Task: estimate the HSE result for RaAc2O4 (Pnma).
Answer: calculated smallest direct gap 4.72 eV, density ρ 8.86 g/cm³ and energy above the lowest-energy combination of other phases 7 meV/atom